Calculated properties

| Crystal | Space group | Theory | Result |
|---|---|---|---|
| Ag5Sb | No. 38 | r2SCAN meta-GGA | dNN(Ag–Ag) 2.88 angstrom; distance between the nearest silver and antimony atoms 2.99 angstrom |
| C10H16ClN | No. 4 | r²SCAN+rVV10 | distance between the nearest hydrogen and nitrogen atoms 1.05 angstrom; distance between the nearest carbon and hydrogen atoms 1.08 angstrom; dNN(C–C) 1.39 angstrom; distance between the nearest hydrogen and chlorine atoms 2.00 angstrom |
| IrPt2 | No. 164 | r2SCAN meta-GGA | distance between the nearest iridium and platinum atoms 2.73 angstrom |
| B10Na2O17Tl2 | No. 15 | r2SCAN meta-GGA | distance between the nearest boron and oxygen atoms 1.35 angstrom; distance between the nearest sodium and oxygen atoms 2.32 angstrom; distance between the nearest thallium and oxygen atoms 2.83 angstrom |
| AmCl6Cu | No. 12 | r²SCAN+rVV10 | distance between the nearest copper and chlorine atoms 2.31 angstrom; distance between the nearest americium and chlorine atoms 2.53 angstrom |
| Ca6Ag3Zn | P21/m | r2SCAN meta-GGA | dNN(Ag–Ag) 2.85 angstrom; distance between the nearest silver and zinc atoms 2.87 angstrom; distance between the nearest calcium and silver atoms 3.00 angstrom |
| SiTaTe | No. 129 | r²SCAN+rVV10 | dNN(Si–Si) 2.49 angstrom; distance between the nearest tantalum and silicon atoms 2.63 angstrom; distance between the nearest tantalum and tellurium atoms 2.88 angstrom |
| InRh4TiZn2 | No. 123 | r2SCAN meta-GGA | distance between the nearest rhodium and zinc atoms 2.62 angstrom; distance between the nearest titanium and rhodium atoms 2.62 angstrom; distance between the nearest rhodium and indium atoms 2.69 angstrom |